Computed values

LDA gives HfCrC$_2$ (R$\bar{3}$m, rhombohedral) (remark: doubtful) a volume of 10 Å³/atom.
r2SCAN predicts that Zr$_2$WVN$_4$ (Cm, monoclinic) has a volume of 11 Å³/atom.